Simulation summary

compound; symmetry; case; theory; remark; result
Y2Pt2Sn; P4/mbm; (100) surface, 7.6 Å film; r2SCAN+SOC; -; surface energy σ 1.47 J/m2
orthorhombic Ir5Rh; Amm2; palladium at the rhodium position (Pd_Rh), 1 in 6; LDA; -; average DOS within approximately ±0.4 eV of the Fermi level 1.271 states/eV per atom
hexagonal YAg6Al4; P-6m2; neutral hydrogen at an interstitial site (H_i), 33-atom cell; r2SCAN+SOC; -; average DOS within approximately ±0.4 eV of the Fermi level 0.286 states/eV per atom
tetragonal ordered BaZr0.5Ti0.5N2; P4mm; oxygen at the nitrogen position (O_N) (next to 1 Zr), 1 in 16; PBEsol+U; doubtful; computed largest energy gap near the Fermi level 1.029 eV
(100) tetragonal Sr2TaO4 surface; I4/mmm; 4.0 Å film; r2SCAN+D3(BJ)-ATM; -; work function φ 2.63 eV
(11-20) rhombohedral ordered Cd0.4Hg0.6S0.4Te0.6 surface; R3m; 4.4 Å film; SCAN+rVV10; -; CBM depth below vacuum 3.80 eV
Zr3O; P6322; -; PBEsol; -; computed Eg 0.00 eV
(11-20) hexagonal BaHfAu2Ga2 surface; P-6m2; 8.9 Å film; r²SCAN; -; average DOS within approximately ±0.2 eV of the Fermi level 0.660 states/eV per atom
Nb2Zr2B3; C2/m; -; HSE06; -; V/N 14.8 Å³/atom
tetragonal Ti5GaSb2; I4/mcm; -; HSE06; -; average DOS within approximately ±0.4 eV of the Fermi level 0.542 states/eV per atom
monoclinic ScPdIn2; C2/m; -; PBEsol; "doubtful: it relaxed to a cell whose proportions differ from the given one's by over 8%; without LO-TO splitting"; top zone-centre optical mode 199 cm^-1
triclinic PoI4 (polonium tetraiodide); P-1; sulfur at the iodine position (S_I) (2-fold site), 1 in 24; DD-r2SCANH; -; "computed gap between the highest occupied and lowest unoccupied levels 1.575 eV; net spin magnetic moment per cell 1 Bohr magnetons; highest spin moment of any atom 0.425 Bohr magnetons"